Calculated properties

PBEsol run on BeMg3S3Se in R3m finished: hole mass (harmonic mean over directions) = 0.594 m_e, shear modulus (Hill average) = 17.39 GPa, Young's modulus (Hill average) = 47.53 GPa, elastic constant C11 = 83.47 GPa, elastic constant C12 = 45.01 GPa
r²SCAN run on ordered CaAs0.5P3.5 in P1 (remark: without LO-TO splitting) finished: highest zone-center phonon = 476 cm⁻¹
PBEsol+D3 run on CdMg4S4Se in I-4m2, -4.5% biaxial strain in the (110) plane finished: energy relative to the unstrained cell = 16.02 meV/atom, mean in-plane stress, positive in tension = -2.585 GPa
r²SCAN run on Ca2Sn3O8 in C2/m, uniaxial strain ε = +2% along [010] finished: lowest optical phonon at the zone centre (negative if imaginary) = 120.3 cm⁻¹, mean electronic relative permittivity = 3.460, long-wavelength refractive index (mean over directions) = 1.860
PET-MAD-S 1.6 (machine-learned potential) run on ordered Sn0.4Ge0.6S0.4Se0.6 in R3m, pressure: 2 GPa finished: lowest optical phonon at the zone centre (negative if imaginary) = 42.48 cm⁻¹
vdW-DF run on TaMo5Ir2 in P-4m2 finished: calculated band gap = 0.00 eV
HSE12s run on Pd3CuIn2 in P4/mmm finished: calculated band gap = 0.00 eV
PBEsol run on ordered SrInP0.5As0.5 in P-6m2 (remark: doubtful: the cell is unstable against strain in DFT) finished: elastic constant C11 = 39.84 GPa, elastic constant C12 = 62.17 GPa, elastic constant C13 = 24.99 GPa, elastic constant C33 = 43.33 GPa, elastic constant C44 = 15.77 GPa